First-principles data

[HSE] monoclinic ZrO2 in P21/c, F on O's site next to Hf on Zr's site, charge 0, spin 1/2, on the O site with 3 Zr at a mean 2.09 Å, about C1 symmetry, nucleus: Zr with 7 O at 2.09 to 2.28 Å, 3.37 Å from the atom with the most spin (remark: hardly checked against measurements for such a metal; the orbital term is left out, and may be large; the isotropic part lacks core polarization): ⁹¹Zr anisotropic hyperfine coupling constant b (A∥ = a + 2b) = -4.38 MHz
[r2SCAN+rVV10] α-MoO3, boron substituting for molybdenum (B_Mo): nearest-neighbour B–O distance, charge state +2 = 1.39 Å, B off-site displacement, q = +2 = 1.86 Å, nearest-neighbour B–O distance, charge state +1 = 1.34 Å, B off-site displacement, q = +1 = 1.54 Å, nearest-neighbour B–O distance, charge state 0 = 1.45 Å, B off-site displacement, q = 0 = 1.00 Å
[LAK on r2SCAN geometries] In-Ga-O in the amorphous phase (In:Ga at. ratio 1:1), In atom (bonded to 5 O and 1 H; to 5 O without the defect; 2.23 Å from the defect) at interstitial H (charge -1; as H on metal; nearest metals In at 1.8 Å, In at 2.2 Å, In at 2.5 Å, Ga at 3.0 Å and Ga at 3.2 Å) (remark: such values missed their lab check, which had only other elements; a learned potential made the glass; usually not the lowest form at this charge): ¹¹⁵In quadrupolar coupling constant C_Q = 265 MHz
[r2SCAN+rVV10] YF3(010) with one added YF3 unit, reaction Y(acac)* + 2 F* → YF2(acac)(g) at the added Y atom (originally bonded to 6 F), 1.66 nm² cell (remark: not checked against measurements): energy cost of releasing the etch product from the surface into the gas phase = 3.14 eV